According to hybrid DFT (HSE06), CrGeSbO6 in P-421m, #113 has a largest atomic moment of 2.41 μB, a magnetisation of 0.00 T and a lead of parallel spins over the best other order of -8 meV per magnetic atom.

At the hybrid DFT (HSE06) level, TiV2O6 in Cm, #8 shows a largest atomic moment of 0.76 μB, a magnetisation of 0.00 T and a lead of parallel spins over the best other order of -5 meV per magnetic atom.

At the RPBE level, the (100) facet of Bi2SeS2 in Pnma, #62 shows an adsorption energy of H by RPBE of 1.01 eV.

At the the study of adsorption in HSE06 (starting from r2SCAN+rVV10's structures) level, the (110) surface of zinc-blende GaSb in F-43m shows an adsorption energy of O by HSE06 of 1.13 eV, an adsorption energy of S by HSE06 of -0.09 eV and an adsorption energy of O less that of S by HSE06 of 1.219 eV.

At the HSEsol level, Ag8Hg3MnGe4O16 in Imm2, #44 shows a largest atomic moment of 4.06 μB and a magnetisation of 0.13 T.

At the DFT (r2SCAN) level, the (10-1) facet of Sr5YO6 in C2/m, #12 shows a work function of 3.1 eV.

At the hybrid DFT (HSE06) level, Pb3Fe2Te2O12 in Cc, #9 shows a theoretical least direct gap of 3.33 eV, a density of 7.58 g/cm³ and an energy above competing phases of -12 meV/atom.

According to DFT (PBEsol), the (321) facet of La4Pb3 in I-43d, #220 has a surface energy of 0.9 J/m².

At the r2SCAN+rVV10, against HSE06's band edges level, the point defect Sb(Te) in chalcopyrite silver gallium ditelluride shows a defect's deepest level, from the nearer band edge of 0.43 eV and a dopant acceptor level above the valence-band top of 0.43 eV.

At the a fit to the RPA's screening (on r2SCAN's bands) level, TiNb3O6 in R-3, #148 shows an inverse range of the screening of 1.35 Å⁻¹.

According to DFT (r2SCAN), the (115) facet of Ni15Zn4Al in P4/mmm, #123 (remark: on (115), O next to Al, H to Al and Ni) has a barrier to splitting gaseous H2O in r2SCAN of 0.17 eV, a barrier to splitting adsorbed H2O in r2SCAN of 0.56 eV and a transition-state energy for splitting H2O in r2SCAN of 0.17 eV.

According to DFT (r2SCAN), Cd3BeTe4 in P-43m has a bulk modulus of 44 GPa.

At the r2SCAN+rVV10 level, the (0001) facet of Li2SnN2 in P-3m1, #164 shows an ionization potential of 3.0 eV.

According to HSE06 with spin-orbit coupling where it matters, at 300 K, thortveitite-type magnesium diarsenate has a density-of-states mass of the electrons in HSE06 of 0.42 mₑ.

At the hybrid DFT (HSE06) level, LaAsO3 in P21/m, #11 shows a theoretical least direct gap of 3.96 eV.

According to DFT (r2SCAN), V3Pd in Fm-3m, #225 has a shear modulus of 44 GPa and a Young's modulus of 119 GPa.

According to HSE06+D3, ordered Hg0.2Cd0.8S in I-4, #82 has a theoretical band gap of 1.8 eV.

At the DD-RSH-CAM with spin-orbit coupling level, Ba2ZnN2 in I4/mmm, #139 shows a theoretical band gap of 1.6 eV.

According to DFT (r2SCAN), the (201) facet of Ba2MnRuO6 in C2/m, #12 has a surface energy of 0.9 J/m².

According to the study of doping limits (r2SCAN, against HSE06's band edges), ordered Sn0.5Ge0.5Te in Pm, #6 has a n-type doping limit below the conduction-band bottom of 0.42 eV and a p-type doping limit above the valence-band top of -0.66 eV.

According to DFT (r2SCAN), Zn24V15O60(AsO4) in Cm, #8 has a formation energy of -2.1 eV per atom.

According to DFT (r2SCAN), the (110) facet of terbium titanate in Fd-3m, #227 (remark: 4f levels left out) has an ionization potential of 5.9 eV.

At the DFT (r2SCAN) level, the (111) facet of Nd2MgZrO6 in P21/c, #14 shows a surface energy of 1.3 J/m².

At the DFT (r2SCAN) level, barium beryllium fluoride in Pnma, #62 shows a bulk modulus of 61 GPa.